r²SCAN gives argon in an interstitial position in boron carbide (space group Cm) (remark: the guest may have taken a host atom's site) a Bader charge of the Ar atom (defect charge +2) of 0.09 e, a Bader charge of the Ar atom (defect charge 0) of 0.09 e and a Bader charge of the Ar atom (defect charge -2) of 0.08 e.